When CaMnFeC2 (Fdd2) is calculated with TM (remark: doubtful: it includes the strain energy of another functional's geometry), the mixing enthalpy with respect to Fddd CaFe2C2 and Fddd CaMn2C2 is 6.899 meV per atom.